Sr₅Ge₂N₆ (C2/c), germanium-on-nitrogen antisite (GeN), Wyckoff position 8f (0.22, 0.07, 0.44) | hybrid DFT (HSE06) (remark: further charges may be stable) | (3+/0) transition level above the valence band: 0.81 eV | (3+/0) transition level below the conduction band: 1.70 eV | (0/−) acceptor level above the valence band: 1.56 eV | (0/−) acceptor level below the conduction band: 0.94 eV
ordered Cd₀.₅Zn₀.₅S (Pna2₁), missing sulfur atom (VS), Wyckoff position 4a (0.1, 0.14, 0.61) | r2SCAN with HSE06 band edges (remark: further charges may be stable) | (2+/0) transition level above the valence band: 1.39 eV | (2+/0) transition level below the conduction band: 1.30 eV
Zn2TiO4 (P4322), Li on Zn's site, site 4a at 0 0.24 0 | r2SCAN with HSE06 band edges (remark: further charges may be stable) | (0/−) acceptor level above the valence band: 0.70 eV | (0/−) acceptor level below the conduction band: 3.46 eV
Zn₃In₂Se₆ (zinc indium selenide) (R3), missing zinc atom (VZn) | hybrid DFT (HSE06) (remark: further charges may be stable) | (2+/0) transition level above the valence band: 0.02 eV | (2+/0) transition level below the conduction band: 1.86 eV | (0/−) acceptor level above the valence band: 1.03 eV | (0/−) acceptor level below the conduction band: 0.85 eV | (−/2−) double acceptor level above the valence band: 1.36 eV | (−/2−) double acceptor level below the conduction band: 0.53 eV
Cu6As4S9 (P1), interstitial S | DD-RSH-CAM (remark: further charges may be stable) | (0/2−) transition level above the valence band: 0.95 eV | (0/2−) transition level below the conduction band: 0.33 eV
La2As4O9 (P-1), O vacancy, site 2i at 0.15 0.6 0.64 | r2SCAN with HSE06 band edges (remark: further charges may be stable) | (2+/0) transition level above the valence band: 2.11 eV | (2+/0) transition level below the conduction band: 2.55 eV | (0/−) acceptor level above the valence band: 3.54 eV | (0/−) acceptor level below the conduction band: 1.13 eV | (−/2−) double acceptor level above the valence band: 3.65 eV | (−/2−) double acceptor level below the conduction band: 1.02 eV
PbFCl-type NdOCl, substitutional zirconium impurity at the neodymium site (ZrNd) | hybrid DFT (HSE06) (remark: 4f levels left out) | (+/0) donor level above the valence band: 4.45 eV | (+/0) donor level below the conduction band: 1.61 eV | (0/−) acceptor level above the valence band: 6.04 eV | (0/−) acceptor level below the conduction band: 0.03 eV
MgZn₂O₃ (magnesium zinc oxide) (Imm2), missing magnesium atom (VMg) | r2SCAN with HSE06 band edges (remark: further charges may be stable) | (−/2−) double acceptor level above the valence band: 2.17 eV | (−/2−) double acceptor level below the conduction band: 1.04 eV